Task: estimate the rev-vdW-DF2 result for RhCl adsorbed on the Rh(111) surface precovered with 6.0 × 10^14 Cl atoms/cm² (1.01 nm² surface supercell) (remark: an adsorbed state may be short-lived).
Answer: shortest bond from adsorbate Rh to surface Rh 2.40 Å and Rh-Cl bond length within the adsorbate 2.21 Å

Q: What does r2SCAN ΔSCF on HSE06 geometries give for a Si atom (bonded to 1 H at 1.65 Å and 4 Si at 2.34 to 2.53 Å; bonded to the added H; 4.5 Å into the Si from the interface) at interstitial H (charge -1; 4.5 Å into the Si from the interface) in a stack of SiO$_2$/Si(110) (remark: atoms' shifts narrowly missed their lab check; one small model of the interface; the frozen core made Si's shifts 12% too large in test molecules)?
A: The core-level Si 2p binding-energy shift (relative to the mean line inside the Si without the defect) is -0.40 eV.